Computed values

DyCuPb (space group P4/nmm) by HSE06 hybrid DFT -> calculated electronic band gap 0.0 eV
In3BN3Sb (space group P3m1) by HSE06 hybrid DFT -> calculated electronic band gap 0.0 eV
NiAs-type BaO (space group P63/mmc) by GW (G0W0 from PBEsol) -> calculated electronic band gap 3.7 eV; vs measured: BaO (cubic, Fm-3m): band gap 3.8 eV (300 K)
Hg2Cd4S3Se3 (space group P3m1) by HSE06 hybrid DFT -> calculated electronic band gap 1.0 eV
NaSc2BiO6 (space group R3) by DFT-LDA -> calculated electronic band gap 2.0 eV
Rh7Ag (space group Fm-3m) by PBEsol+DMFT -> calculated electronic band gap 0.0 eV
MgAl2Se4 (space group Aem2) by TPSS -> calculated electronic band gap 2.5 eV
zinc(II) selenide (ZnSe), zinc-blende starting geometry by HSE06 hybrid DFT -> calculated electronic band gap 2.5 eV; vs measured: band gap 2.8 eV (0 K)
Nb7Ru (space group Im-3m), uniaxial strain ∥ [001]: +1.5% by AM05 -> calculated electronic band gap 0.0 eV
cadmium diarsenide (CdAs2) (space group I4122), -1% (110) biaxial strain by HSE06 hybrid DFT -> calculated electronic band gap 1.0 eV; vs measured: unstrained CdAs2 (I4122): band gap 1.0 eV (298 K)
Au9Zn2Cu (space group Cmmm) by BLYP -> calculated electronic band gap 0.0 eV
Na2CoF2Cl2 (space group C2/m), magnetic ordering: 90° spiral by HSE06 hybrid DFT (remark: doubtful) -> calculated electronic band gap 4.6 eV
MgCdSeTe (space group P3m1) by HSE06 hybrid DFT -> calculated electronic band gap 1.8 eV
CdI2-type nickel dioxide, uniaxial strain ∥ [0001]: -1.5% by HSE06+D3 -> calculated electronic band gap 2.6 eV
K2FeSe2 (space group Ibam) by r2SCANh -> calculated electronic band gap 1.8 eV
Be2CuScTe4 (space group Fmm2) by HSE06 hybrid DFT -> calculated electronic band gap 2.0 eV
germanium diselenide (GeSe2) (space group P21/c), keeping the SiSe2 lattice by HSE06+D3 -> calculated electronic band gap 2.4 eV; vs measured: unstrained GeSe2 (amorphous): optical gap 2.24 eV (298 K, approximate)
C3I3N3 (space group R-3c), under an applied pressure of 3 GPa by HSE06+D3 -> calculated electronic band gap 3.3 eV
monoclinic niobium ditelluride (space group C2/m) by BLYP -> calculated electronic band gap 0.0 eV; vs measured: band gap 0 eV (a metal, no gap)
Pd4NiCuSn2 (space group Pmmm) by MS1 -> calculated electronic band gap 0.0 eV
C6H11NO2 (space group Pna21) by HSE06+D3 -> calculated electronic band gap 6.6 eV
GaAlBAs3 (space group Cm), keeping the GaAlBP3 lattice by DFT-LDA -> calculated electronic band gap 0.6 eV
C16H10ZnN4O2 (space group P-1), +2.4% uniaxial strain along [100], other dimensions held by HSE06+D3 -> calculated electronic band gap 3.5 eV
Pt5ZnP (space group P4/mmm), under an applied pressure of 10 GPa by HSE06 hybrid DFT -> calculated electronic band gap 0.0 eV
VPt4Se10 (space group C2/m) by rev-vdW-DF2 -> calculated electronic band gap 0.0 eV
Cd2Hg4S3Se3 (space group Cm), -2.4% biaxial strain in the (100) plane, other dimensions held by HSE06 hybrid DFT -> calculated electronic band gap 0.6 eV
ScTaN2O (space group P4mm), at 10 GPa by WC -> calculated electronic band gap 1.0 eV
BaCu2TiS4 (space group I222) by HSE06 hybrid DFT -> calculated electronic band gap 1.7 eV
CsInVCl6 (space group P312), spins parallel by r2SCANh -> calculated electronic band gap 2.1 eV
Mg3InHf4Co6 (space group Pm) by HSE06 hybrid DFT -> calculated electronic band gap 0.0 eV
NbRu4Mo5 (space group P4/mmm) by HSE06 hybrid DFT -> calculated electronic band gap 0.0 eV
CdZn3Te4 (space group I-42m) by HSE06 hybrid DFT -> calculated electronic band gap 1.9 eV